Simulation summary

compound & symmetry & system & theory & remark & lowest optical phonon at the zone centre (negative if imaginary) [cm⁻¹] \\
\hline
CuSnBi & I4mm & - & DFT (LDA) & - & 24.90 \\
AgW$_{3}$ & Fm$\bar{3}$m & with the lattice vectors of FeW$_{3}$ & EAM (force field) & - & 189.0 \\
PbCrF$_{6}$ & I4/m & - & MACE-MPA-0 (machine-learned potential) & doubtful & 24.47 \\
Co4Fe3Ni & P-4m2 & - & MEAM (force field) & - & 142.8 \\
C24H15F6O8PTe8 & P-1 & - & r2SCAN+D3(BJ) & - & -1005 \\
MgHg$_{5}$S$_{3}$Te$_{3}$ & P3m1 & - & MACE-MPA-0 (machine-learned potential) & - & 16.64 \\
In$_{4}$Al$_{2}$P$_{3}$As$_{3}$ & P3m1 & - & PET-MAD-S 1.6 (machine-learned potential) & - & 32.38 \\
Cs2NbVS4 & P-6m2 & - & SevenNet-0 (machine-learned potential) & - & 30.72 \\
Sc$_{3}$Ir$_{2}$Zn & P4/mmm & - & DFT-PBEsol & - & 85.37 \\
TiVCu & Cmmm & - & DFT-HSE06 & - & -162.1 \\
CeAg₃Bi₂ & P3̄m1 & - & SevenNet-0 (machine-learned potential) & - & 41.27 \\
monoclinic CdSiO$_{3}$ & - & +1% strain applied along the [010] axis & DFT-r2SCAN & - & 39.99 \\
Fe5Co2Ni & I4/mmm & - & EAM (force field) & - & 78.47 \\
FeCu2Ga3 & P4/mmm & - & DFT-r2SCAN & - & 89.28 \\
V$_{2}$MoGe$_{6}$ & C222 & - & DFT-HSE06 & - & 119.0 \\
TaNb$_{2}$VN$_{4}$ & Pmm2 & pressure: 6 GPa & DFT-PBEsol & - & 189.0 \\
C18H10Te4 & P-1 & at 3 GPa & rVV10 & - & 40.38 \\
BaMg2Si2O7 & C2/c & +3% biaxial strain in the (001) plane & DFT-r2SCAN & - & 49.30 \\
Zr3AlP & Cmcm & - & DFT-r2SCAN & - & 86.78 \\
Pd$_{2}$Pb$_{3}$ & P6$_{3}$/mmc & - & DFT-r2SCAN & - & 32.53 \\
CaCu$_{2}$AsSb & P3m1 & - & DFT-r2SCAN & - & 64.81 \\
Cd$_{3}$BeSSe$_{3}$ & P3m1 & - & DFT-r2SCAN & - & 24.26 \\
Zn$_{2}$InSn$_{2}$ & I4/mmm & - & PET-OMAD-S (machine-learned potential) & - & 58.28 \\
Cd$_{6}$SSe$_{4}$Te & P3m1 & - & PET-OMat-S (machine-learned potential) & - & -34.77 \\
PrScOS$_{2}$ & P4/nmm & - & MACE-MPA-0 (machine-learned potential) & - & 51.22 \\
PbMnCdF6 & P312 & - & PET-OMat-S (machine-learned potential) & - & 67.50 \\
C$_{8}$H$_{18}$N$_{2}$O$_{4}$ & C2/m & - & PET-OMat-S+D3(BJ) (machine-learned potential) & - & -142.5 \\
Cu$_{4}$Pd$_{3}$Sn$_{3}$ & P3m1 & - & MACE-MPA-0 (machine-learned potential) & - & 38.51 \\
Fe$_{3}$Pt$_{2}$Co$_{5}$ & P4/mmm & - & SevenNet-l3i5 (machine-learned potential) & - & 63.11 \\
AlTi2NbN4 & R3m & - & SevenNet-0 (machine-learned potential) & - & 113.6 \\
Y4Ni2ZnGa & R-3m & - & PET-OMat-S (machine-learned potential) & - & 52.85 \\
CaRhF$_{6}$ & R$\bar{3}$m & - & SevenNet-0 (machine-learned potential) & - & -91.65 \\